Relaxed structures from a DFT study of these cases:
- a regular Si-Si bond with added F near the interface of SiO2 on Si0.75Ge0.25(001) strained to Si
- a regular Si-Si bond near the interface of SiO2 on Si0.75Ge0.25(001) strained to Si

They can include metastable forms and reference structures, such as a clean host or a free molecule. Learned potentials proposed many of the starting structures, and made any amorphous part.

A periodic cell (FGe20H6O69Si113, charge +1), relaxed in r2SCAN:
209
Lattice="10.8886 0 0 0 10.8886 0 0.5327 0.1803 30.2467" pbc="T T T"
O 2.832 8.22 0.14
O 8.343 2.726 0.24
Si 4.423 4.124 0.611
Si 1.676 7.12 0.567
Si 3.955 9.345 0.595
Si 1.3 1.319 0.682
Si 7.267 1.579 0.746
Si 7.495 7.398 0.717
Si 9.176 9.124 0.721
Si 9.453 3.801 0.823
Si 2.83 5.431 1.815
Si 2.852 0.08 1.933
Si 0.122 8.223 1.945
Si 5.625 8.226 1.881
Si 5.704 2.79 2.038
Si 8.33 5.544 1.952
Si 8.32 10.865 2.076
Si 0.068 2.638 2.163
Si 4.273 6.785 3.181
Si 4.232 1.431 3.307
Si 1.514 4.105 3.304
Si 9.718 6.826 3.347
Si 1.505 9.583 3.298
Si 7.017 4.166 3.389
Si 6.871 9.566 3.377
Si 9.636 1.303 3.498
Si 2.983 8.224 4.537
Si 2.888 2.791 4.69
Ge 5.539 5.459 4.728
Si 8.301 8.186 4.679
Ge 5.541 0.053 4.76
Si 8.337 2.781 4.772
Ge 0.151 5.451 4.75
Ge 0.166 10.85 4.811
Ge 1.672 6.887 5.977
Ge 1.535 1.435 6.138
Ge 6.939 6.86 6.136
Si 4.188 9.535 6.11
Si 9.571 9.531 6.139
Ge 6.942 1.439 6.168
Si 4.18 4.107 6.156
Si 9.682 4.085 6.184
Si 0.427 8.472 7.214
Si 2.906 0.057 7.499
Si 5.534 2.767 7.542
Si 8.218 5.371 7.507
Si 2.847 5.487 7.537
Si 5.535 8.206 7.517
Si 11.011 2.733 7.56
Si 8.284 10.907 7.557
F 10.675 7.195 8.254
Si 4.198 1.413 8.881
Si 9.631 1.382 8.925
Si 1.481 4.092 8.898
Si 6.902 4.052 8.926
Si 4.2 6.842 8.905
Si 6.897 9.542 8.889
Si 1.56 9.632 8.878
Si 9.36 6.484 9.185
Si 8.269 2.721 10.317
Si 2.861 2.753 10.272
Ge 5.54 5.434 10.303
Si 2.824 8.192 10.261
Si 8.23 8.185 10.28
Ge 5.498 10.901 10.28
Ge 10.983 10.868 10.297
Ge 10.956 5.261 10.427
Ge 1.522 1.369 11.695
Ge 6.86 1.394 11.725
Si 4.192 4.064 11.713
Ge 1.475 6.789 11.679
Ge 6.934 6.802 11.745
Si 4.136 9.548 11.691
Si 9.6 9.466 11.665
Si 9.6 3.954 11.827
Si 10.916 8.089 13.036
Si 5.518 8.222 13.027
Si 8.204 10.805 13
Si 11.025 2.647 13.129
Si 2.88 5.426 13.081
Si 8.305 5.407 13.148
Si 2.841 10.891 13.149
Si 5.512 2.773 13.18
Si 9.575 1.234 14.307
Si 1.403 9.416 14.338
Si 1.533 4.047 14.434
Si 4.239 6.865 14.4
Si 6.859 9.511 14.446
Si 6.94 4.116 14.546
Si 9.626 6.786 14.53
Si 4.164 1.407 14.578
Si 10.882 10.714 15.635
Si 8.351 2.633 15.732
Si 2.786 8.144 15.724
Ge 11.068 5.396 15.848
Si 8.254 8.212 15.826
Ge 5.745 5.733 15.878
Ge 5.561 10.906 15.921
Si 3.013 2.967 15.965
O 1.057 0.885 16.296
Si 10.057 3.598 17.009
Si 4.184 4.594 17.118
Si 3.939 9.602 17.111
Si 9.399 9.739 17.142
Si 7.275 1.148 17.183
Si 1.791 6.567 17.152
Si 0.797 1.988 17.459
O 2.302 2.611 17.458
Ge 6.926 7.175 17.524
O 2.998 5.592 17.677
O 8.346 10.892 17.676
H 3.004 10.534 17.802
O 4.994 3.968 18.379
H 9.626 3.964 18.369
O 6.773 1.999 18.477
O 1.084 7.224 18.458
O 9.95 8.948 18.465
Si 5.325 8.565 18.633
O 11.195 1.177 18.768
Si 6.3 3.401 19.139
O 7.529 4.468 19.155
O 9.583 6.394 19.204
Si 10.612 7.659 19.208
Si 8 6.015 19.398
O 5.917 9.862 19.465
O 4.744 7.529 19.769
Si 10.919 1.223 20.36
O 5.837 3.118 20.641
O 9.328 1.166 20.713
O 11.023 8.124 20.698
O 0.67 2.6 20.88
O 4.645 0.795 21.041
O 7.733 6.333 20.976
Si 5.632 10.411 20.974
O 0.703 10.767 20.98
O 3.25 2.974 21.262
Si 4.548 7.668 21.38
Si 4.706 2.349 21.498
O 1.576 4.97 21.628
Si 10.935 9.438 21.643
O 7.039 10.883 21.583
O 3.022 7.271 21.724
Si 1.766 3.35 21.794
O 4.925 9.196 21.788
Si 8.593 0.259 21.853
O 9.359 9.723 21.907
O 5.505 6.665 22.199
Si 7.004 6.114 22.416
Si 2.318 6.072 22.552
O 6.993 4.554 22.871
O 5.206 2.534 23.028
O 0.806 9.165 23.032
O 8.733 1.01 23.268
O 1.486 2.831 23.296
O 3.47 5.248 23.338
O 7.684 6.98 23.603
O 1.337 6.684 23.673
Si 6.209 3.514 23.847
H 1.946 3.234 24.039
Si 0.662 8.054 24.194
O 10.009 7.747 24.464
Si 8.098 1.23 24.728
O 7.21 2.583 24.706
O 5.349 4.395 24.9
Si 3.924 5.141 24.875
Si 8.576 7.227 24.929
O 7.204 10.813 25.134
O 2.758 4.226 25.543
O 4.043 6.601 25.546
O 1.336 8.591 25.545
O 9.333 1.448 25.749
O 8.72 5.82 25.736
O 7.964 8.374 25.906
O 5.447 8.854 25.936
H 2.817 10.594 26.017
Si 6.896 9.571 26.137
O 0.768 2.711 26.382
Si 4.55 7.688 26.636
Si 2.149 9.45 26.644
Si 2.045 3.586 26.84
Si 10.165 2.258 26.863
O 9.364 3.629 27.216
Si 8.974 5.206 27.21
O 3.263 8.433 27.282
O 3.126 2.634 27.572
O 5.29 4.185 27.643
O 6.947 10.203 27.639
O 5.411 6.864 27.748
O 1.643 4.8 27.82
O 1.126 10.005 27.775
O 5.402 1.48 27.943
O 10.189 6.052 27.907
O 10.362 1.226 28.106
O 7.612 5.382 28.06
Si 4.584 2.843 28.23
Si 6.028 5.476 28.314
Si 6.173 0.262 28.692
Si 0.588 5.564 28.767
Si 11.046 10.806 28.785
O 9.942 9.775 29.396
O 1.387 6.774 29.488
H 7.76 7.332 29.529
O 5.107 10.235 29.505
O 7.232 0.953 29.696
O 4.447 3.123 29.827
H 2.338 2.458 29.945
O 10.926 4.504 29.851
O 5.769 5.396 29.925
O 0.971 0.377 30.105

A periodic cell (FGe20H6O69Si113, charge +1), relaxed in r2SCAN:
209
Lattice="10.8886 0 0 0 10.8886 0 0.5327 0.1803 30.2467" pbc="T T T"
O 2.801 8.185 0.143
O 8.319 2.694 0.235
Si 4.381 4.099 0.611
Si 1.641 7.089 0.57
Si 3.923 9.307 0.61
Si 1.265 1.261 0.692
Si 7.237 1.55 0.733
Si 7.427 7.352 0.733
Si 9.116 9.076 0.707
Si 9.435 3.765 0.815
Si 2.791 5.397 1.818
Si 8.304 5.504 1.944
Si 0.068 8.186 1.932
Si 5.562 8.184 1.922
Si 2.813 0.025 1.952
Si 5.663 2.749 2.021
Si 8.272 10.821 2.057
Si 0.038 2.596 2.161
Si 4.176 6.756 3.228
Si 4.203 1.39 3.305
Si 1.489 4.061 3.302
Si 9.683 6.789 3.35
Si 1.437 9.539 3.305
Si 6.981 4.122 3.365
Si 6.834 9.534 3.383
Si 9.601 1.239 3.474
Si 2.824 8.152 4.607
Si 2.861 2.745 4.691
Si 8.292 2.704 4.727
Ge 0.124 5.399 4.74
Ge 5.504 5.416 4.699
Si 8.28 8.17 4.681
Ge 0.109 10.804 4.819
Ge 5.495 10.895 4.77
Ge 1.504 1.38 6.133
Si 9.654 3.993 6.11
Si 4.175 4.062 6.138
Ge 1.512 6.83 6.122
Ge 6.914 6.81 6.088
Si 4.092 9.491 6.077
Ge 6.926 1.387 6.168
Si 9.591 9.46 6.166
Si 8.257 5.331 7.409
Si 5.456 8.154 7.426
Si 5.532 2.736 7.531
Si 11.002 2.707 7.544
Si 2.849 5.433 7.521
Si 10.97 8.152 7.531
Si 2.82 10.857 7.519
Si 8.294 10.857 7.544
Si 9.618 6.653 8.749
Si 6.791 9.51 8.774
Si 4.174 1.369 8.86
Si 9.639 1.359 8.932
Si 1.502 4.065 8.884
Si 6.936 4.061 8.88
Si 4.181 6.822 8.889
Si 1.459 9.515 8.907
Si 8.004 7.867 9.901
Ge 0.261 0.131 10.335
Si 2.937 2.797 10.257
Si 8.305 2.753 10.286
Ge 10.985 5.403 10.263
Ge 5.583 5.454 10.266
Si 2.854 8.207 10.27
Ge 5.519 10.897 10.26
F 9.183 8.969 10.577
Ge 6.895 1.422 11.681
Ge 1.647 1.488 11.732
Si 4.252 4.108 11.695
Si 9.663 4.064 11.709
Ge 1.51 6.805 11.656
Ge 6.971 6.827 11.738
Si 4.165 9.575 11.686
Si 9.914 9.798 11.951
Si 5.564 8.267 13.009
Si 11.064 2.758 13.074
Si 8.368 5.441 13.111
Si 2.92 5.457 13.069
Si 11.014 8.104 13.095
Si 8.206 10.895 13.06
Si 5.56 2.802 13.162
Si 2.902 10.934 13.159
Si 9.636 1.338 14.3
Si 1.577 4.091 14.435
Si 4.286 6.904 14.384
Si 1.484 9.464 14.373
Si 7 4.153 14.519
Si 9.659 6.818 14.536
Si 6.893 9.535 14.464
Si 4.22 1.447 14.583
Si 10.924 10.774 15.617
Si 2.858 8.184 15.745
Si 8.405 2.697 15.75
Ge 11.118 5.441 15.85
Si 8.289 8.236 15.839
Ge 5.788 5.757 15.853
Ge 5.607 10.945 15.932
Si 3.046 2.993 15.968
O 1.094 0.931 16.305
Si 10.112 3.653 17.029
Si 4.23 4.621 17.103
Si 3.994 9.647 17.133
Si 9.445 9.775 17.127
Si 7.327 1.185 17.18
Si 1.842 6.604 17.156
Si 0.835 2.025 17.477
O 2.345 2.642 17.469
Ge 6.955 7.188 17.525
O 3.052 5.626 17.668
O 8.398 10.928 17.667
H 3.047 10.57 17.817
O 5.048 3.998 18.359
H 9.692 4.027 18.39
O 10.018 8.983 18.44
O 6.819 2.024 18.478
O 1.128 7.24 18.467
Si 5.368 8.587 18.643
O 11.215 1.2 18.77
Si 6.34 3.425 19.136
O 7.575 4.486 19.158
O 9.61 6.439 19.206
Si 10.653 7.692 19.204
Si 8.033 6.037 19.406
O 5.976 9.873 19.479
O 4.77 7.552 19.77
Si 10.931 1.253 20.364
O 5.856 3.14 20.63
O 9.34 1.199 20.723
O 11.057 8.159 20.693
O 0.68 2.637 20.862
O 4.658 0.815 21.008
O 7.755 6.34 20.983
Si 5.654 10.436 20.975
O 0.713 10.801 20.995
O 3.263 2.997 21.227
Si 4.569 7.691 21.383
Si 4.715 2.368 21.474
O 1.594 4.998 21.61
Si 10.943 9.466 21.645
O 7.046 10.93 21.599
O 3.043 7.295 21.724
Si 1.784 3.378 21.775
O 4.942 9.221 21.787
Si 8.605 0.282 21.857
O 9.36 9.738 21.877
O 5.524 6.686 22.199
Si 7.018 6.121 22.421
Si 2.331 6.094 22.546
O 6.992 4.561 22.876
O 5.201 2.545 23.009
O 0.788 9.188 23.045
O 8.755 1.001 23.287
O 1.509 2.846 23.271
O 3.473 5.259 23.334
O 7.703 6.983 23.605
O 1.341 6.706 23.657
Si 6.202 3.514 23.843
H 1.959 3.243 24.023
Si 0.664 8.066 24.201
O 10.019 7.741 24.494
Si 8.081 1.213 24.733
O 7.198 2.57 24.692
O 5.337 4.386 24.899
Si 3.907 5.127 24.876
Si 8.58 7.222 24.944
O 7.176 10.797 25.12
O 2.737 4.199 25.521
O 1.355 8.601 25.54
O 4.008 6.579 25.562
O 8.707 5.811 25.746
O 9.296 1.419 25.778
O 7.957 8.371 25.91
O 5.433 8.819 25.919
Si 6.872 9.555 26.128
H 2.811 10.608 26.071
O 0.737 2.687 26.363
Si 4.533 7.668 26.641
Si 2.144 9.447 26.669
Si 2.012 3.566 26.819
Si 10.144 2.234 26.874
O 9.348 3.61 27.221
Si 8.949 5.185 27.219
O 3.259 8.426 27.297
O 3.087 2.617 27.56
O 5.257 4.156 27.642
O 6.902 10.186 27.628
O 5.393 6.838 27.749
O 1.602 4.788 27.786
O 1.1 9.972 27.794
O 10.153 6.035 27.928
O 5.344 1.448 27.954
O 10.356 1.205 28.117
O 7.581 5.346 28.057
Si 4.538 2.82 28.231
Si 5.998 5.445 28.315
Si 6.133 0.236 28.695
Si 0.562 5.534 28.765
Si 11.008 10.767 28.799
O 9.889 9.737 29.381
O 1.367 6.739 29.483
H 7.667 7.295 29.549
O 5.09 10.199 29.526
O 7.207 0.939 29.672
O 4.386 3.11 29.823
O 10.916 4.46 29.843
H 2.311 2.367 29.927
O 5.736 5.364 29.923
O 0.914 0.316 30.138

A periodic cell (FGe20H6O69Si113, charge +1), relaxed in r2SCAN:
209
Lattice="10.8886 0 0 0 10.8886 0 0.5327 0.1803 30.2467" pbc="T T T"
O 2.797 8.219 0.144
O 8.315 2.733 0.234
Si 4.378 4.132 0.612
Si 1.638 7.122 0.57
Si 3.918 9.343 0.606
Si 1.259 1.3 0.684
Si 7.233 1.59 0.735
Si 7.425 7.401 0.725
Si 9.112 9.123 0.709
Si 9.432 3.802 0.816
Si 2.79 5.433 1.823
Si 2.807 0.068 1.942
Si 8.304 5.555 1.933
Si 0.061 8.225 1.926
Si 5.56 8.225 1.917
Si 5.666 2.799 2.027
Si 8.271 10.871 2.066
Si 10.922 2.629 2.161
Si 4.182 6.797 3.229
Si 4.193 1.437 3.291
Si 1.483 4.095 3.302
Si 1.422 9.583 3.291
Si 6.98 4.193 3.36
Si 9.683 6.828 3.351
Si 6.833 9.574 3.379
Si 9.59 1.299 3.494
Si 2.806 8.188 4.582
Ge 5.482 0.051 4.746
Si 2.861 2.786 4.691
Si 8.299 2.806 4.733
Ge 0.12 5.434 4.744
Ge 5.518 5.479 4.723
Si 8.28 8.211 4.681
Ge 0.099 10.84 4.82
Si 4.056 9.545 6.036
Ge 1.49 1.425 6.124
Ge 6.895 1.477 6.108
Si 4.179 4.11 6.135
Ge 1.521 6.857 6.112
Ge 6.933 6.878 6.129
Si 9.639 4.089 6.166
Si 9.59 9.485 6.174
Si 5.413 8.227 7.396
Si 8.296 0.09 7.465
Si 10.998 2.749 7.545
Si 5.534 2.793 7.533
Si 2.866 5.472 7.531
Si 8.28 5.451 7.525
Si 11.002 8.178 7.53
Si 2.81 10.901 7.503
Si 6.593 9.853 8.578
Si 4.134 1.437 8.839
Si 9.635 1.387 8.92
Si 1.532 4.062 8.884
Si 6.95 4.088 8.903
Si 9.746 6.711 8.874
Si 4.208 6.857 8.907
Si 1.485 9.524 8.885
F 7.441 8.677 9.568
Ge 5.45 0.113 10.284
Si 2.876 2.757 10.289
Si 8.309 2.756 10.3
Ge 11.063 5.353 10.316
Ge 5.592 5.452 10.292
Si 2.852 8.204 10.278
Ge 11.01 10.867 10.291
Si 8.622 7.831 10.553
Ge 1.56 1.352 11.699
Ge 6.92 1.412 11.708
Si 9.683 4.027 11.74
Si 4.247 4.068 11.706
Ge 1.554 6.78 11.7
Si 4.191 9.54 11.685
Si 9.697 9.485 11.737
Ge 7.006 6.697 11.838
Si 5.599 8.223 13.021
Si 8.229 10.801 13.01
Si 11.068 2.686 13.081
Si 2.944 5.417 13.097
Si 11.004 8.072 13.079
Si 5.564 2.768 13.18
Si 8.378 5.33 13.207
Si 2.893 10.875 13.153
Si 9.624 1.259 14.276
Si 1.58 4.04 14.436
Si 4.304 6.869 14.399
Si 1.474 9.409 14.373
Si 9.679 6.772 14.548
Si 6.907 9.508 14.468
Si 4.212 1.402 14.575
Si 6.993 4.07 14.588
Si 10.921 10.727 15.616
Si 2.852 8.133 15.748
Si 8.411 2.603 15.761
Si 8.301 8.197 15.838
Ge 11.127 5.39 15.861
Ge 5.799 5.726 15.879
Ge 5.607 10.91 15.933
Si 3.054 2.952 15.967
O 1.087 0.897 16.29
Si 10.109 3.599 17.026
Si 4.237 4.577 17.113
Si 3.988 9.607 17.123
Si 9.453 9.729 17.135
Si 7.332 1.126 17.207
Si 1.85 6.552 17.172
Si 0.841 1.984 17.47
O 2.353 2.594 17.464
Ge 6.966 7.167 17.537
O 3.057 5.573 17.688
O 8.389 10.858 17.695
H 3.043 10.534 17.806
O 5.058 3.943 18.361
H 9.674 3.968 18.383
O 10.035 8.937 18.443
O 6.838 1.982 18.5
O 1.14 7.191 18.485
Si 5.366 8.567 18.642
O 0.339 1.162 18.768
Si 6.353 3.388 19.145
O 7.579 4.46 19.167
O 9.621 6.397 19.22
Si 10.665 7.651 19.215
Si 8.04 6.01 19.412
O 5.96 9.861 19.476
O 4.766 7.535 19.772
Si 10.943 1.227 20.361
O 5.87 3.115 20.642
O 9.352 1.178 20.718
O 11.059 8.131 20.704
O 0.694 2.612 20.858
O 4.66 0.8 21.028
O 7.755 6.33 20.985
Si 5.654 10.42 20.977
O 0.723 10.776 20.995
O 3.273 2.991 21.227
Si 4.564 7.677 21.383
Si 4.722 2.355 21.485
O 1.594 4.981 21.613
Si 10.95 9.444 21.648
O 7.054 10.906 21.589
O 3.036 7.285 21.726
Si 1.791 3.361 21.773
O 4.943 9.205 21.79
Si 8.611 0.267 21.853
O 9.368 9.725 21.887
O 5.518 6.67 22.197
Si 7.015 6.117 22.421
Si 2.326 6.083 22.547
O 6.996 4.558 22.877
O 5.199 2.544 23.021
O 0.797 9.174 23.049
O 8.751 1.001 23.278
O 1.519 2.828 23.269
O 3.474 5.256 23.335
O 7.689 6.987 23.607
O 1.334 6.689 23.661
Si 6.203 3.517 23.847
H 1.968 3.232 24.02
Si 0.659 8.052 24.203
O 10.01 7.738 24.486
Si 8.088 1.222 24.727
O 7.203 2.576 24.696
O 5.343 4.396 24.902
Si 3.914 5.139 24.876
Si 8.569 7.23 24.942
O 7.186 10.809 25.124
O 2.745 4.216 25.529
O 4.019 6.596 25.554
O 1.341 8.582 25.55
O 8.696 5.821 25.749
O 9.309 1.438 25.764
O 7.953 8.381 25.912
O 5.432 8.844 25.923
H 2.79 10.604 26.042
Si 6.875 9.572 26.133
O 0.74 2.715 26.365
Si 4.534 7.687 26.636
Si 2.132 9.448 26.66
Si 2.015 3.59 26.825
Si 10.146 2.256 26.867
O 9.344 3.626 27.222
Si 8.946 5.201 27.222
O 3.256 8.439 27.292
O 3.085 2.639 27.572
O 5.255 4.182 27.645
O 6.907 10.21 27.632
O 5.398 6.863 27.745
O 1.607 4.815 27.789
O 1.095 9.985 27.787
O 10.152 6.053 27.926
O 5.349 1.476 27.952
O 10.356 1.227 28.109
O 7.582 5.365 28.069
Si 4.54 2.845 28.235
Si 5.998 5.471 28.316
Si 6.136 0.264 28.694
Si 0.563 5.561 28.764
Si 11.011 10.792 28.79
O 9.887 9.774 29.383
O 1.366 6.768 29.484
H 7.668 7.344 29.54
O 5.087 10.23 29.521
O 7.202 0.969 29.68
O 4.393 3.134 29.829
O 10.92 4.488 29.846
H 2.299 2.421 29.93
O 5.729 5.398 29.924
O 0.926 0.347 30.122

A periodic cell (FGe20H6O69Si113, charge -1), relaxed in r2SCAN:
209
Lattice="10.8886 0 0 0 10.8886 0 0.5327 0.1803 30.2467" pbc="T T T"
O 2.814 8.194 0.133
O 8.331 2.696 0.227
Si 4.409 4.113 0.642
Si 1.66 7.099 0.592
Si 3.938 9.313 0.615
Si 1.292 1.279 0.71
Si 9.145 9.102 0.742
Si 7.25 1.562 0.761
Si 9.442 3.77 0.819
Si 7.459 7.376 0.751
Si 2.816 5.412 1.844
Si 8.323 5.51 1.948
Si 5.582 8.201 1.926
Si 2.846 0.039 1.958
Si 0.1 8.202 1.955
Si 5.688 2.769 2.057
Si 8.292 10.847 2.089
Si 0.048 2.61 2.165
Si 4.228 1.395 3.332
Si 1.504 4.064 3.315
Si 4.213 6.774 3.252
Si 9.706 6.788 3.349
Si 1.486 9.552 3.321
Si 7.011 4.146 3.401
Si 6.839 9.554 3.394
Si 9.608 1.29 3.508
Si 2.874 8.166 4.641
Si 2.879 2.752 4.711
Ge 5.54 5.445 4.743
Si 8.29 8.169 4.658
Ge 5.543 0.043 4.81
Si 8.292 2.735 4.796
Ge 0.149 5.413 4.753
Ge 0.136 10.827 4.799
Ge 1.559 6.821 6.128
Ge 6.949 6.849 6.142
Si 9.625 9.45 6.092
Si 4.151 9.509 6.117
Ge 1.511 1.391 6.15
Si 4.21 4.059 6.159
Si 9.658 4.062 6.159
Ge 7.017 1.337 6.253
Si 5.576 2.732 7.535
Si 11.018 2.753 7.549
Si 2.885 5.429 7.537
Si 8.303 5.424 7.517
Si 11.011 8.146 7.497
Si 5.507 8.187 7.513
Si 2.85 10.873 7.528
Si 8.414 10.748 7.665
F 9.492 9.614 8.742
Si 4.175 1.401 8.865
Si 9.651 1.444 8.935
Si 1.517 4.077 8.894
Si 6.934 4.093 8.897
Si 4.196 6.823 8.91
Si 9.644 6.783 8.876
Si 1.481 9.522 8.883
Si 6.818 9.523 8.911
Si 8.272 8.172 10.218
Si 2.879 2.75 10.278
Si 8.294 2.783 10.302
Ge 10.992 5.401 10.267
Ge 5.576 5.454 10.301
Si 2.849 8.209 10.271
Ge 5.477 10.921 10.283
Ge 11.017 10.904 10.317
Ge 1.554 1.382 11.711
Ge 6.89 1.415 11.694
Si 4.22 4.078 11.694
Si 9.655 4.075 11.726
Ge 1.503 6.8 11.668
Ge 6.989 6.835 11.714
Si 9.594 9.483 11.653
Si 4.151 9.568 11.706
Si 10.928 8.111 13.015
Si 5.556 8.235 13.006
Si 8.222 10.828 12.995
Si 11.042 2.725 13.064
Si 2.904 5.441 13.068
Si 8.331 5.434 13.12
Si 5.537 2.783 13.161
Si 2.86 10.908 13.165
Si 9.601 1.295 14.261
Si 1.41 9.432 14.329
Si 1.551 4.069 14.421
Si 4.259 6.894 14.379
Si 6.873 9.535 14.437
Si 6.975 4.13 14.515
Si 9.647 6.806 14.513
Si 4.19 1.425 14.575
Si 10.889 10.755 15.595
Si 8.371 2.652 15.72
Si 2.798 8.163 15.716
Ge 11.088 5.42 15.836
Ge 5.763 5.741 15.845
Si 8.271 8.229 15.812
Ge 5.581 10.923 15.923
Si 3.024 2.98 15.952
O 1.072 0.887 16.31
Si 10.075 3.621 16.996
Si 4.205 4.608 17.091
Si 1.814 6.578 17.138
Si 3.953 9.618 17.106
Si 9.416 9.762 17.109
Si 7.3 1.161 17.17
Si 0.81 2.01 17.446
O 2.318 2.627 17.457
Ge 6.933 7.185 17.5
O 3.027 5.609 17.672
O 8.37 10.908 17.682
H 3.028 10.537 17.83
O 5.013 3.981 18.363
H 9.659 3.977 18.366
O 9.996 8.974 18.435
O 6.802 2.01 18.478
O 1.11 7.218 18.464
Si 5.34 8.569 18.614
O 11.209 1.212 18.772
Si 6.317 3.414 19.117
O 7.545 4.482 19.162
O 9.589 6.423 19.202
Si 10.631 7.678 19.179
Si 8.003 6.039 19.377
O 5.94 9.858 19.469
O 4.758 7.541 19.77
Si 10.918 1.244 20.354
O 5.843 3.13 20.623
O 9.327 1.186 20.717
O 11.034 8.141 20.679
O 0.661 2.615 20.902
O 4.645 0.803 21.021
O 7.739 6.344 20.97
Si 5.637 10.42 20.96
O 0.696 10.787 20.983
O 3.252 2.981 21.245
Si 4.562 7.682 21.374
Si 4.712 2.359 21.471
O 1.586 4.981 21.626
Si 10.928 9.448 21.622
O 7.033 10.91 21.588
O 3.035 7.284 21.729
Si 8.591 0.268 21.844
Si 1.775 3.361 21.792
O 4.929 9.212 21.79
O 9.347 9.726 21.878
O 5.515 6.683 22.206
Si 7.014 6.123 22.405
Si 2.326 6.085 22.549
O 6.993 4.563 22.867
O 5.203 2.542 23.007
O 0.783 9.175 23.023
O 8.742 0.991 23.274
O 1.513 2.844 23.298
O 3.47 5.256 23.342
O 7.703 6.98 23.597
O 1.332 6.697 23.659
Si 6.206 3.515 23.833
H 1.97 3.253 24.041
Si 0.662 8.067 24.188
O 10.015 7.752 24.491
Si 8.09 1.219 24.727
O 7.205 2.574 24.684
O 5.345 4.386 24.893
Si 3.918 5.132 24.88
Si 8.577 7.226 24.936
O 7.187 10.806 25.129
O 2.751 4.208 25.534
O 1.363 8.61 25.518
O 4.033 6.588 25.556
O 8.714 5.818 25.74
O 9.319 1.44 25.752
O 7.952 8.375 25.902
O 5.436 8.838 25.941
Si 6.88 9.568 26.144
H 2.822 10.602 26.07
O 0.756 2.7 26.38
Si 4.541 7.673 26.651
Si 2.142 9.446 26.663
Si 2.032 3.578 26.841
Si 10.156 2.244 26.872
O 9.353 3.619 27.204
Si 8.966 5.198 27.218
O 3.25 8.417 27.288
O 3.113 2.631 27.571
O 5.281 4.166 27.644
O 6.928 10.205 27.636
O 1.625 4.806 27.795
O 5.403 6.844 27.752
O 1.085 9.974 27.767
O 10.18 6.045 27.906
O 5.365 1.458 27.957
O 10.352 1.204 28.102
O 7.598 5.367 28.052
Si 4.566 2.832 28.25
Si 6.016 5.455 28.33
Si 6.148 0.245 28.713
Si 0.575 5.545 28.776
Si 11.022 10.779 28.802
O 9.912 9.759 29.403
O 1.376 6.745 29.499
O 5.097 10.193 29.508
H 7.71 7.333 29.559
O 7.21 0.948 29.694
O 4.424 3.126 29.834
O 10.905 4.455 29.817
O 5.761 5.373 29.931
H 2.343 2.407 29.967
O 0.973 0.347 30.095
